DFT results

cubic Be32Se31Br (space group P-43m), (110) surface plane / r²SCAN / surface formation energy: 0.5 J m⁻²